First-principles data

Ac1 F6 Sc1 (#166) (at 8 GPa) was studied in r2SCAN+D3(BJ)-ATM+SOC, where its atomic volume equals 13 Å³ per atom. Within PBE0-1/3, AlNbO4 (aluminum orthoniobate) (#216) (remark: without LO-TO splitting) is found to have a maximum zone-center phonon frequency (no LO-TO splitting) of 1083 cm-1. F6 N1 O2 V1 (#65) (at 1 GPa) was studied in optPBE-vdW, where its atomic volume equals 12 Å³ per atom. Au1 Pd3 Sn2 (#164) was studied in PET-OMat-S (machine-learned potential), where its atomic volume equals 18 Å³ per atom.